At the hybrid DFT (HSE06) level, interstitial H next to interstitial O in α-Al2O3 (R-3c) (charge 0, spin 1/2, about C1 symmetry) (remark: this charge is never the stable one) shows a total spin population on the Al atoms of -0.02 electrons, a total spin population on the H atoms of 0.01 electrons and a total spin population on the O atoms of 1.01 electrons.

At the DD-PBE0 on HSE06 geometries level, Al on Hf's site next to interstitial F in monoclinic HfO2 (P21/c) (charge -1, spin 1/2, about C1 symmetry) (remark: this charge is never the stable one) shows a total spin population on the Al atoms of 0.00 electrons, a total spin population on the F atoms of 0.00 electrons, a total spin population on the Hf atoms of -0.03 electrons and a total spin population on the O atoms of 1.03 electrons.

At the PBEsol on HSE06 geometries level, the V_Al defect in wurtzite AlN (#186) (defect charge 0, electron spin 3/2, point symmetry close to C_3v) shows a total spin population on the Al atoms of 0.07 electrons and a total spin population on the N atoms of 2.93 electrons.

At the hybrid DFT (HSE06) level, Al on Sn's site in rutile SnO2 (P42/mnm) (charge 0, spin 1/2, about C2v symmetry) shows a total spin population on the Al atoms of -0.01 electrons, a total spin population on the O atoms of 1.02 electrons and a total spin population on the Sn atoms of -0.02 electrons.

At the PBEsol on HSE06 geometries level, Al on Si's site next to a vacancy of N in β-Si3N4 (P63/m) (charge -1, spin 1/2, on the N site with 3 Si at a mean 1.73 Å, about Cs symmetry) shows a total spin population on the Al atoms of 0.09 electrons, a total spin population on the N atoms of 0.30 electrons and a total spin population on the Si atoms of 0.60 electrons.

According to r2SCAN on HSE06 geometries, Al on Si's site next to a vacancy of N in Si2N2O (Cmc21) (charge -1, spin 1/2, about C1 symmetry) has a total spin population on the Al atoms of 0.09 electrons, a total spin population on the N atoms of 0.18 electrons, a total spin population on the O atoms of 0.07 electrons and a total spin population on the Si atoms of 0.65 electrons.

According to hybrid DFT (HSE06), the Al_Si-As_Si associate in quartz (SiO2) (#154) (defect charge +1, electron spin 1/2, point symmetry ~C1) (remark: HSE06, which gave the structure, may spread the hole too far) has a total spin population on the Al atoms of -0.01 electrons, a total spin population on the As atoms of 0.00 electrons, a total spin population on the O atoms of 1.03 electrons and a total spin population on the Si atoms of -0.01 electrons.

At the DD-PBE0 on HSE06 geometries level, the Al_Si defect in HfSiO4 (#141) (charge state 0, total spin 1/2, point group approx. Cs) (remark: a lower, rearranged state exists) shows a total spin population on the Al atoms of -0.01 electrons, a total spin population on the Hf atoms of -0.02 electrons, a total spin population on the O atoms of 1.03 electrons and a total spin population on the Si atoms of 0.00 electrons.

At the hybrid DFT (HSE06) level, the Al_Si-Co_i associate in Si-I (0 charge state, spin-1, near-C_3v symmetry) shows a total spin population on the Al atoms of 0.05 electrons, a total spin population on the Co atoms of 1.79 electrons and a total spin population on the Si atoms of 0.16 electrons.

At the r2SCAN on HSE06 geometries level, the Al_Zr defect in ZrHfO4 (#7) (spin-1/2 center of approximate C1 symmetry in the 0 charge state, polar o-phase, Hf and Zr ordered on alternate (001) planes) (remark: a lower, rearranged state exists) shows a total spin population on the Al atoms of -0.01 electrons, a total spin population on the Hf atoms of -0.01 electrons, a total spin population on the O atoms of 1.03 electrons and a total spin population on the Zr atoms of -0.01 electrons.

At the r2SCAN on HSE06 geometries level, Al on Zn's site next to a vacancy of Zn in InGaZnO4 (P2/m) (Ga and Zn ordered in rows, charge 0, spin 1/2, about C1 symmetry) (remark: this charge is never the stable one) shows a total spin population on the Al atoms of 0.00 electrons, a total spin population on the Ga atoms of -0.02 electrons, a total spin population on the In atoms of 0.00 electrons, a total spin population on the O atoms of 1.00 electrons and a total spin population on the Zn atoms of 0.02 electrons.